DFT results

Q: What does optB88-vdW give for tetragonal AlBAs2 [P-4m2, #115] ((001)-plane biaxial strain: +1.5%)?
A: The mean atomic volume is 19.0 Å³ per atom.

Task: estimate the hybrid DFT (HSE06) result for Ta4SiC [P2/m].
Answer: density of states within about 0.4 eV of the Fermi energy 0.306 states/eV per atom, max. Γ phonon freq. (computed cell) 627.9 cm-1 and formation energy referenced to the P-3m1 phases of Ta2C and Ta2Si 191.8 meV atom⁻¹

Q: What does DFT (r2SCAN) give for orthorhombic PtVSi [Pnma, #62] (remark: not the ground state)?
A: The mean atomic volume is 14.1 Å³ per atom.

Q: What does hybrid DFT (HSE06) give for rhombohedral Mo4Zr [R-3m, #166]?
A: The theoretical band gap E_g is 0.00 eV.